Formula & Symmetry & Case & Theory & Remark & Result \\
\hline
ordered Ga$_{0.5}$Al$_{0.5}$As$_{0.5}$Sb$_{0.5}$ & P3m1 & biaxially strained by +1% in the (0001) plane & GGA-PBEsol & - & lowest optical phonon at the zone centre (negative if imaginary) 48.09 cm⁻¹ \\
CoTiCu$_{2}$ & Pmmm & - & MACE-MPA-0 (machine-learned potential) & without LO-TO splitting & highest zone-center phonon frequency 250 cm⁻¹ \\
MoSeTe & P-3m1 & - & r²SCAN+D3(BJ) & - & volume 22.9 Å³ per atom \\
Fe$_{4}$PtNi$_{3}$ & I4/mmm & - & EAM (force field) & without LO-TO splitting & highest zone-center phonon frequency 294 cm⁻¹ \\
SrTaNb$_{2}$O$_{6}$ & Amm2 & - & GGA-PBE & - & density of states within about 0.2 eV of the Fermi level 0.303 states/eV per atom \\
KBiHf$_{2}$O$_{6}$ & Pmm2 & - & HSE06@PBE & - & computed smallest direct gap 4.975 eV \\
Be5S4Se & I-4m2 & - & LDA & - & computed band gap 2.67 eV \\
La$_{2}$NP & R-3m & +1% (0001) biaxial strain, out-of-plane dimension fixed & PET-OMAD-S (machine-learned potential) & - & lowest optical phonon at the zone centre (negative if imaginary) -91.86 cm⁻¹ \\
ordered ZrGe$_{0.5}$Si$_{0.5}$O$_{4}$ & Cmm2 & - & GGA-PBEsol & - & computed smallest direct gap 2.519 eV \\
RuNiSi$_{4}$ & P4/mmm & - & GGA-PBE & - & volume 14.3 Å³ per atom \\
CoNiSi4 & R-3m & +3% biaxial strain in the (10-10) plane & GGA-PBE & - & density of states within about 0.4 eV of the Fermi level 0.249 states/eV per atom; energy relative to the unstrained cell 18.75 meV/atom; mean in-plane stress, positive in tension 7.194 GPa \\
BaPd2As2 & C2/m & - & PET-OMat-S (machine-learned potential) & - & formation energy -0.74 eV per atom \\
LuGaO$_{3}$ & P6$_{3}$/mmc & uniaxial [1-100] strain of -3.6%, laterally clamped & GGA-PBE & - & computed band gap 2.59 eV \\
Hf$_{5}$TiN$_{6}$ & P4/mmm & +2% [100] uniaxial strain & PET-OMAD-S (machine-learned potential) & - & energy relative to the unstrained cell 4.639 meV/atom; uniaxial stress, positive in tension 6.663 GPa \\
Ba$_{3}$ZrTi$_{2}$O$_{9}$ & Pmm2 & - & r²SCAN+rVV10 & - & computed smallest direct gap 2.949 eV \\
InGaP2 & Pmn21 & -1.5% biaxial strain in the (001) plane & MACE-MPA-0 (machine-learned potential) & - & energy relative to the unstrained cell 3.399 meV/atom; mean in-plane stress, positive in tension -1.527 GPa \\